First-principles data

amorphous In-Ga oxide (In:Ga = 2:1), In atom (bonded to 6 O; 3.81 Å from the defect) at interstitial H (charge -1; as H on metal; nearest metals In at 1.8 Å, In at 2.0 Å, Ga at 2.4 Å, Ga at 3.3 Å and Ga at 3.6 Å) / HSE06 on r2SCAN geometries (remark: such values missed their lab check, which had only other elements; a learned potential made the glass; usually not the lowest form at this charge) / ¹¹⁵In quadrupolar coupling constant C_Q: 199 MHz